Calculations on monoclinic Al2Ga6P4Sb3As (Cm) with hybrid DFT (HSE06) yield a volume of 24 Å³/atom.
Calculations on the neutral point defect V_Pd in tetragonal Zn3Pd (I4/mmm) (36-site supercell, μ_Zn at the Zn-rich limit) with r2SCAN+D3(BJ) yield a formation energy of 0.8 eV.
With DD-RSH-CAM, we obtain for RbCdInBr6 (P312) a computed band gap of 5.4 eV.
With r2SCAN+D3(BJ)+SOC, we obtain for the (100) surface of CeCu2Si2 (I4/mmm) (4.0 Å film) a density of states within about 0.2 eV of the Fermi level of 2.147 states/eV per atom.
With DFT-LDA, we obtain for Sb substituting for Cd in CdZn2Se3 (P3m1) (1 in 4) (remark: doubtful: the moment doesn't fit the electron count, so bands are partly filled on this k-mesh) a computed widest gap near the Fermi level of 0.626 eV and a computed gap between filled and empty levels of 0.000 eV.
With DFT (PBEsol), we obtain for tetragonal Ag2ClBr (I-42d) a shear modulus (Hill average) of 3.07 GPa, a Young's modulus (Hill average) of 8.97 GPa, an elastic constant C11 of 39.42 GPa, an elastic constant C12 of 36.74 GPa, an elastic constant C13 of 37.10 GPa and an elastic constant C33 of 40.34 GPa.
With DFT (PBEsol), we obtain for a (0001) slab of trigonal In2Hf6N (P-3m1) (15.3 Å thick) a density of states within about 0.2 eV of the Fermi level of 1.164 states/eV per atom.
With DFT (r2SCAN), we obtain for a (1 0 0) slab of orthorhombic CrW3B4 (Imm2) (6.1 Å thick) a density of states within about 0.2 eV of the Fermi level of 0.567 states/eV per atom.